DFT results

Compound  Space group  Method  Result
Sn3Pt4PdCa2  P-4m2, #115  DFT-r2SCAN  Pd quadrupolar coupling constant CQ (absolute value) 60.3 MHz; highest pure quadrupole resonance frequency of palladium 18.1 MHz
La2InGaO6  P21/c  DFT-r2SCAN  electron effective mass 0.52 m_0
Be2Ir2CoFeSi2  P-4m2, #115  DFT-r2SCAN  electronic density of states N(EF) with SO coupling 0.17 per eV per atom; cohesive energy with SOC 5.42 eV/atom
Au3Cu3Pt2  Immm, #71  DFT-r2SCAN  closest Pt–Cu contact distance 2.64 Å; closest Cu–Au contact distance 2.68 Å
C6H18AsCl2NSi2  P-1, #2  r2SCAN+rVV10  As quadrupolar coupling constant CQ (absolute value) 232 MHz; highest pure quadrupole resonance frequency of arsenic 117 MHz
MgEuH4  Cmc2_1, #36  DFT-r2SCAN  electron effective mass along a 0.63 m_0; electron effective mass along b 1.0 m_0; electron effective mass along c 1.2 m_0
C3H11AlOSi  C2/c, #15  r2SCAN+rVV10 shifted to the HSE06 gap  zero-frequency electronic refractive index 1.55; high-frequency dielectric constant ε∞ 2.40; refractive index at 589 nm 1.57; Δn (long-wavelength limit) 0.021; optical anisotropy Δn (589 nm) 0.023; Abbe number (νd) 51
BiRh4La2Sb3  P-4m2, #115  DFT-r2SCAN  Sb 5p PDOS at EF (states/eV/Sb atom) 0.36
Rb2SeOF4  Cmcm, #63  r2SCAN+SOC  bandgap (r2SCAN, SOC included) 5.69 eV
Rb3PaU3Te8  R-3m  DFT-HSE06  calculated bandgap energy 1.07 eV
CrSr3N4  Pbca, #61  DFT-r2SCAN  average QTAIM atomic volume of Sr 18.2 Å3; average QTAIM atomic volume of Cr 7.7 Å3; average QTAIM atomic volume of N 18.5 Å3
Cr3HfGe2  P6_3/mmc, #194  DFT-r2SCAN  4p orbital population per Ge atom (occupied states) 3.1; DOS-weighted average of E − EF over occupied Ge 4p states -4.02 eV
CuCNH2S2  P212121  DFT-r2SCAN  shear modulus of elasticity 17.9 GPa; tensile modulus 45.0 GPa; transverse contraction ratio 0.26; theoretical density 2.76 g/cm3; bulk modulus 29.1 GPa; universal anisotropy index A^U 0.63
Mg2O(SO4)  C2/m  DFT-r2SCAN  Vzz(S) -1.06 ×10²¹ V/m²; S quadrupolar asymmetry parameter ηQ 0.69; S quadrupolar coupling constant CQ (absolute value) 1.78 MHz; highest pure quadrupole resonance frequency of sulfur 0.956 MHz
TiFe2Ba3O9  P6_3mc, #186  r2SCAN+U  compression modulus 133 GPa
ordered Cu3Ge0.5Si0.5  P4/mmm, #123  DFT-r2SCAN  shear modulus of elasticity 57.4 GPa; tensile modulus 153 GPa; transverse contraction ratio 0.33; theoretical density 8.33 g/cm3; bulk modulus 152 GPa; universal anisotropy index A^U 0.33